| Crystal | System | Functional | Remark | 1σ width of the Zn 2p core-level shift (CLS) distribution for the 5 sites where that species is Zn [eV] |
|---|---|---|---|---|
| InGaZnO4 in a low-density amorphous state at 4.75 g/cm³ | nearest metal to an H on metal at an O vacancy holding one H (charge -1; with two electrons trapped on metals) | r²SCAN ΔSCF | not checked against measurements; a learned potential made the glass; some sites may ionize in a larger cell; most sites are probably less stable than at charge +1 | 0.42 |